Computed values

Calculations on an O atom (bonded to 2 In and 2 Zn; 2.81 Å from the defect) at an O vacancy holding one H (charge -1; as H on metal; the missing O was bonded to 2 In and 1 Zn; nearest metals In at 1.8 Å, In at 1.8 Å, Zn at 2.0 Å, Ga at 3.0 Å and Ga at 3.4 Å) in InGaZnO4 quenched into the amorphous state at 3 K ps⁻¹ with r2SCAN (remark: not checked against measurements; a learned potential made the glass; metals trap two of the electrons, and in HSE06 such forms are almost never as stable as charge +1; without the cell's charged background, about 0.2 eV higher per unit of positive charge; with the core hole its sign may differ) yield an O 1s XPS binding energy shift (initial-state approximation) referenced to the mean of all O sites in the defect-free film of 0.57 eV and an initial-state contribution to the O 1s binding energy shift, referenced to the same atom with no defect present of 0.22 eV. With transition-state theory on HSE06-D3(BJ)//r2SCAN+rVV10, we obtain for the reaction [C4H10O2Si]H* + HfCl4 → [C4H10O2Si]HfCl3* + HCl at a full inhibitor layer of butyltrihydroxysilane (bound by Si(nBu)(OH)3 + H* → SiC4H11O2* + H2O; 2.8 per nm²) on amorphous SiO2 surface with an OH density of 4.1 nm⁻² (supercell area 1.45 nm², p_gas = 10 Pa) (remark: not checked against measurements; one patch of a glass that a learned potential made; the slab has a lower form; with estimated vibrations) an Arrhenius activation energy E_a with the adsorbed state as initial state, T = 250 °C of 0.77 eV, a lg(k/s⁻¹) for the reaction starting from the adsorbed state, 250 °C of 5.7, a log10 of the reverse rate constant in s⁻¹ at 250 °C of 11.8, an Arrhenius-form activation energy for release of the gaseous product from the surface at 250 °C of 0.29 eV, a log10 k_des (k_des in s⁻¹) for the gaseous product at 250 °C of 12.8 and a log10 of the reaction probability per impingement at T = 250 °C of 0.0.